First-principles data

crystal & system & functional & remark & result \\
\hline
a-InGaZnO$_{4}$ model prepared by cooling at 270 K/ps & Ga atom (neighbours O at 1.87, 1.87 and 1.87 Å; H at 1.53 Å; nearest metal Zn at 3.02 Å; 1.53 Å from the defect) at an O vacancy holding one H (charge +1; as H on metal; the missing O was bonded to 1 In and 3 Zn; nearest metals Zn at 1.9 Å, Zn at 2.3 Å, In at 2.6 Å, Zn at 2.9 Å and Ga at 3.2 Å) & r²SCAN ΔSCF & not checked against measurements; a learned potential made the glass; includes a lasting rearrangement of the glass; without the cell's charged background, about 0.2 eV higher per unit of positive charge & core-level Ga 2p binding-energy shift (relative to its element's mean in the defect-free film) -0.74 eV \\
a-SiO$_{2}$ with an OH site density of 4.1 sites/nm² & reaction O-H* + Ru(EtCp)2 → O-Ru(EtCp)* + EtCpH (Ru(EtCp)2 = bis(ethylcyclopentadienyl)ruthenium) at a full inhibitor layer of pivalic acid (bound by tBuCOOH + OH* → C5H9O2* + H2O; 2.8 per nm²), less one molecule per cell,, 1.45 nm² cell & ωB97M-V//r²SCAN+rVV10 & not checked against measurements; one patch of a glass that a learned potential made; the slab has a lower form & reaction energy (from the separated reactants to the adsorbed products) 0.56 eV \\
HCHO on a Si(100)-(2×1) slab whose dimer atoms each carry one Cl & coverage 0.85 per nm², intact & ωB97M-V//r²SCAN+rVV10 & not checked against measurements; at best metastable, as a reacted form is lower in r2SCAN+rVV10 & adsorption energy (negative if bound) -0.17 eV \\
EtSH adsorbed on amorphous HfO2 with 6.7 F per nm² & coverage 0.84 per nm², intact & RPBE-D3//r²SCAN+rVV10 & not checked against measurements; one small patch, and a learned potential made the glass; the surface is metastable, as it has a lower form & adsorption energy (negative if bound) -1.00 eV \\
Ru(0001) + (2×2)-O_hcp at θ = 1/4 & reaction Hf(NEtMe)4 → C12H31HfN4* + H* (by C-H scission, on the surface's metal atoms; Hf(NEtMe)4 = tetrakis(ethylmethylamido)hafnium), 1.01 nm² cell, gas at 10 Pa & transition-state theory on rev-vdW-DF2//r²SCAN+rVV10 & this method missed its lab check on sticking probabilities; crowded by its periodic images; with estimated vibrations & Arrhenius activation energy of the reaction from the adsorbed state (250 °C) 0.20 eV; log10 of the rate constant of the reaction from the adsorbed state in s⁻¹ (250 °C) 12.2; log10 of the reverse rate constant in s⁻¹ (250 °C) 12.6; log10 of the reaction probability per collision (250 °C) 0.0 \\